DFT results

Cu solute at the Σ5 (310)[001] STGB in bcc W, substituting for W, 1.26 solute atoms per nm²; r²SCAN; min. Cu-W interatomic distance, d$_{min}$: 2.55 Å; copper solute charge by Bader partitioning: -0.40 e; segregation-induced normal expansion of the grain boundary, relative to the undecorated boundary: -0.04 Å